La2 Li1 Si2 Zn1 (space group P6̄m2)
functional: r²SCAN
density of states N(E) averaged over approximately EF ± 0.2 eV: 0.558 states/eV per atom
unscreened plasma energy averaged over polarisation directions: 2.827 eV
free-carrier plasma energy in the ab plane: 2.789 eV
free-carrier plasma energy in the c direction: 2.902 eV
⟨ρλ⟩ (orientational average): 24.60 10⁻¹⁶ Ω m²
in-plane ρλ product: 27.20 10⁻¹⁶ Ω m²

Ru1 Ta1 Ti1 W1 (space group P4mm)
functional: HSE06
density of states N(E) averaged over approximately EF ± 0.2 eV: 0.405 states/eV per atom
average electron speed at the Fermi level: 5.989 10⁵ m/s

Ca1 Si2 Sr1 Zn2 (space group P3̄m1)
functional: r²SCAN
density of states N(E) averaged over approximately EF ± 0.2 eV: 0.182 states/eV per atom
unscreened plasma energy averaged over polarisation directions: 1.526 eV
free-carrier plasma energy in the ab plane: 1.743 eV
free-carrier plasma energy in the c direction: 0.951 eV
⟨ρλ⟩ (orientational average): 83.89 10⁻¹⁶ Ω m²
in-plane ρλ product: 70.49 10⁻¹⁶ Ω m²

Mo5 Ta1 (space group Cmmm)
functional: r2SCAN+D3(BJ)-ATM
density of states N(E) averaged over approximately EF ± 0.2 eV: 0.470 states/eV per atom